Computed values

Ba3SiO5 (space group I4/mcm, #140), substitutional Pt on the Si site, 1-in-4 replacement
functional: DD-RSH-CAM
calculated gap between filled and empty levels: 3.290 eV
net spin moment of the cell: 2 μB
largest spin moment on one atom: 0.734 μB

Y2PtAs2, (11-20) film, about 8 Å thick (on the ordered crystal's own axes), with Ni for the outermost Pt
functional: r²SCAN
remark: doubtful: the gap is so narrow that the bands may be crossed or inverted
calculated smallest direct gap: 0.142 eV

RhGaO4 (space group I41md), (110) surface, 11.2 Å film
functional: OFR2
density of states within about 0.2 eV of the Fermi level: 0.597 states/eV per atom

SrNiGe2 (space group R-3m, #166), (11-20) surface, film 4.0 angstroms in thickness
functional: BEEF-vdW
calculated band gap: 0.00 eV

HfTa4Nb2C7 (space group C2/m, #12), neutral N interstitial, 28-atom cell, μi = μi(pure element)
functional: GGA-PBEsol
defect formation energy: 3.58 eV

Ba2AuN (space group R-3m)
functional: r²SCAN
mean electron mass: 0.26 m_e

Ni2Sn3 (space group R-3c, #167), (0001) surface, film 10.9 angstroms in thickness
functional: HSE
density of states within about 0.2 eV of the Fermi level: 0.457 states/eV per atom

CrPd4 (space group I4/m), (001) surface, 3.9 Å film
functional: MS1
remark: not the ground state; doubtful: it includes the strain energy of another functional's geometry
surface energy: 1.76 J/m2

ZnGa2Se3Te (space group C2, #5)
functional: HSE12
calculated band gap: 2.17 eV

ZrSe2I2, substitutional As on the Se site (site 1 of 2) in a sheet, 1-in-12 replacement
functional: HSE
lattice constant a: 7.390 Å
lattice constant b: 12.91 Å
height between the outermost atoms: 4.306 Å
mean distance from the doped site to its nearest neighbour: 2.313 Å
change in area per atom: 1.004 %

TiTa (space group P4/nmm, #129), (100) surface, film 14.7 angstroms in thickness
functional: EAM (force field)
surface energy: 1.91 J/m2

MgC2 (space group P42/mnm, #136), (110) surface, film 8.3 angstroms in thickness
functional: HSE
ionization energy: 7.17 eV